Simulation summary

- (11-20)-oriented RuCo3 surface in P-6m2, 3.8 Å thick film: DFT-HSE06 (remark: doubtful) work function 4.43 eV
- Nb2RuB2 in P4/mnc, C dopant on a B site, site fraction 1/16: r²SCAN+SOC density of states within about 0.4 eV of the Fermi level 0.537 states/eV per atom
- MgAgInSeS2 in Cm: DFT-r2SCAN theoretical band gap 0.96 eV
- Mg2Sc3Ag in P4/mmm: rVV10 density of states within about 0.4 eV of the Fermi level 1.130 states/eV per atom
- ordered GaP0.625As0.375 in P1, S dopant on an As site (site 3 of 3), site fraction 1/6: DFT-HSE06 theoretical widest gap near the Fermi level 1.881 eV, theoretical gap between filled and empty levels 0.000 eV
- Rb2Na2ThO4 in C2/m, neutral H at an interstitial site, 27-atom supercell, referenced to the pure elements: mBEEF (remark: doubtful: it includes the strain energy of another functional's geometry) formation energy 1.10 eV
- LaSmN2 in P4/mmm: r²SCAN+SOC (remark: doubtful: it includes the strain energy of another functional's geometry) energy of mixing from SmN and LaN in the Fm-3m structure -27.86 meV/atom
- KCaCl3 in Cmcm, neutral Cu at an interstitial site, cell size N_atoms = 30: DFT-HSE06 theoretical widest gap near the Fermi level 5.294 eV, theoretical gap between filled and empty levels 0.000 eV